Calculated properties

We ran TASK on Ge4S3Te (C2/m) and found that its reciprocal of the direction-averaged inverse hole effective mass is 0.044 mₑ.

When Hf1 O8 Sn2 Zr1 (C2) is calculated with PBEsol, the reciprocal of the direction-averaged inverse hole effective mass is 2.228 mₑ, the Voigt–Reuss–Hill shear modulus is 84.72 GPa, the VRH Young's modulus is 222.8 GPa, the highest phonon frequency at q = 0 for the cell used in the calculation is 710.7 cm^-1, the ΔE$_{mix}$ vs. C2/c ZrSnO$_4$ and C2/c HfSnO$_4$ is 0.142 meV/atom and the polycrystalline Poisson's ratio ν (Hill average) is 0.315.

When YNaSTe (Cmmm) is calculated with r²SCAN-L, the reciprocal of the direction-averaged inverse hole effective mass is 0.357 mₑ.

When LiCu2SbS4 (I-4) is calculated with r2SCAN, the reciprocal of the direction-averaged inverse hole effective mass is 0.416 mₑ.

We ran HSE06 on Ag2 Hg1 S3 Se1 Sn1 (Cm) and found that its reciprocal of the direction-averaged inverse hole effective mass is 0.297 mₑ and its ΔE$_{mix}$ vs. I$\bar{4}$2m Ag$_2$HgSnS$_4$ and I$\bar{4}$2m Ag$_2$HgSnSe$_4$ is 1.735 meV/atom.

We ran r2SCAN on Ge3 N2 O3 (Cmcm) (remark: doubtful) and found that its reciprocal of the direction-averaged inverse hole effective mass is 0.878 mₑ.

We ran r2SCAN on Ge1 Hf1 O8 Si2 (Cmmm) and found that its reciprocal of the direction-averaged inverse hole effective mass is 1.561 mₑ, its Voigt–Reuss–Hill shear modulus is 157.8 GPa, its VRH Young's modulus is 396.7 GPa, its polycrystalline Poisson's ratio ν (Hill average) is 0.257 and its aggregate compressional wave velocity V$_P$ is 8.643 km s⁻¹.

When K1 Nb3 O9 Rb2 (P3m1) is calculated with PBEsol (remark: doubtful), the reciprocal of the direction-averaged inverse hole effective mass is 1.679 mₑ.